DFT results

PBE gives MgZnSi2N4 [Pc] (remark: doubtful: it includes the strain energy of another functional's geometry) a ΔE_mix vs. Pna21 ZnSiN₂ and Pna21 MgSiN₂ of -4.225 meV atom⁻¹. B3LYP gives Mg1 N8 Si4 Zn3 [P1, No. 1] (remark: doubtful: it includes the strain energy of another functional's geometry) a ΔE_mix vs. Pna21 ZnSiN₂ and Pna21 MgSiN₂ of -2.765 meV atom⁻¹.